| formula | space group | system | theory | remark | result |
|---|---|---|---|---|---|
| rock-salt magnesium oxide | - | Cu incorporated on the Mg sublattice, neutral, 1 unpaired electron | r2SCAN + T-matrix and Boltzmann transport | this method missed its lab check; leaves out scattering by the defect's spin or reorientation | defect density required to reduce the lattice thermal conductivity by 10% at 300 K 3.6e+19 per cm³; defect density required to reduce the lattice thermal conductivity by 50% at 300 K 6.2e+20 per cm³ |
| zinc-blende Ge0.5Si0.5 | - | Co incorporated on the Ge sublattice, ordered model, neutral, 1 unpaired electron | HSE06 (partly with r2SCAN force constants) + T-matrix and Boltzmann transport | the same calculation in r2SCAN missed its lab check; leaves out scattering by the defect's spin or reorientation; rough, as its electronic state depends on the k-points; the real, disordered material conducts heat much less well | defect density required to reduce the lattice thermal conductivity by 10% at 300 K 6.5e+17 per cm³; defect density required to reduce the lattice thermal conductivity by 50% at 300 K 1.9e+19 per cm³ |
| wurtzite zinc oxide | #186 | Pd incorporated on the Zn sublattice, charge +1, 3 unpaired electrons, no free-carrier scattering, averaged over directions | r2SCAN + T-matrix and Boltzmann transport | this method missed its lab check on dopants that give free carriers; the defect's scattering is probably a little low; leaves out scattering by the defect's spin or reorientation | defect density required to reduce the lattice thermal conductivity by 10% at 300 K 1.4e+19 per cm³; defect density required to reduce the lattice thermal conductivity by 50% at 300 K 2.8e+20 per cm³ |
| rhombohedral ZnInGaO4 (indium gallium zinc oxide) | #160 | Ag incorporated on the In sublattice, ordered model, neutral, 2 unpaired electrons, averaged over directions | PBEsol (partly with r2SCAN force constants) + T-matrix and Boltzmann transport | the same calculation in r2SCAN missed its lab check; leaves out scattering by the defect's spin or reorientation; the change in the bonds probably reaches beyond the atoms calculated; the real, disordered material conducts heat much less well | defect density required to reduce the lattice thermal conductivity by 10% at 300 K 2.5e+20 per cm³ |